Calculated properties

With r2SCAN+rVV10, we obtain for Fm-3m Ag(100) on Fm-3m TiN(100) a work of separation W_sep of 1.59 J/m², a smallest cross-interface atomic separation of 2.37 Å and a work function difference (film minus the substrate) of 1.42 eV.
With r2SCAN+rVV10 with HSE06 band edges, we obtain for Fm-3m LaBi(100) on P42/mnm MgF2(100) (remark: this method failed a lab check: a barrier's change between two metals on one substrate) a barrier height ΦBn of 2.15 eV and a barrier height ΦBp of 7.48 eV.
With r²SCAN, we obtain for ZnCN2 (space group I-42d) a net magnetization of 0.00 μB/atom.
With r2SCAN+rVV10, we obtain for the 2D heterostructure InOBr/Bi2Se3 an interlayer binding energy per unit area of 10.8 meV/Å^2, a vdW gap width of 3.41 Å and an interface dipole potential step of -0.0134 eV.